Computed values

A complex of tellurium on the phosphorus site and a vacant gallium site in zinc-blende GaP in No. 216 (charge +1, spin 3/2, about C3v symmetry, nucleus: P with 4 Ga at 2.35 to 2.38 Å, 6.68 Å from the atom with the most spin, mean of 3 alike) was studied in PBEsol on HSE06 geometries (remark: the ground state is unsure; not a gapped ground state in this method; the isotropic part lacks core polarization; in a test radical the isotropic part was over 25% off the all-electron value), where its isotropic ³¹P hyperfine coupling a equals 5.88 MHz and its axial ³¹P hyperfine coupling b (A∥ = a + 2b) equals 2.05 MHz.